First-principles data

| Crystal | Space group | System | experiment | Theory | Result |
|---|---|---|---|---|---|
| cubic F12 Mg4 Na1 Rb3 | Im-3m | +0.75% biaxial strain in the (111) plane | - | PBE | cell parameter a 8.203 Å; density 3.638 g/cm3; mean NN distance 2.216 Å; minimum first-shell distance around Na 2.842 Å; d_max from Na to its first coordination shell 2.876 Å; strain along the (111) plane normal -0.497 % |
| orthorhombic B3 C5 Rb1 | Amm2 | - | - | PBEsol | cell parameter a 5.713 Å; b-axis lattice constant 4.910 Å; lattice parameter c 9.535 Å; density 2.209 g/cm3; mean NN distance 1.644 Å |
| GaAlN2 | P-6m2 | - | - | PBEsol | cell parameter a 3.305 Å; lattice parameter c 4.428 Å; density 4.942 g/cm3; mean NN distance 1.908 Å |
| scheelite strontium tungstate | I41/a | +1.2% uniaxial strain along [001] | unstrained SrWO4 (tetragonal, I41/a): a = 5.4, c = 11.9 Å, density 6.372 g/cm³ (X-ray) | PBEsol | cell parameter a 5.404 Å; lattice parameter c 11.98 Å; density 6.367 g/cm3; mean NN distance 1.927 Å; minimum first-shell distance around W 1.798 Å; d_max from W to its first coordination shell 1.798 Å |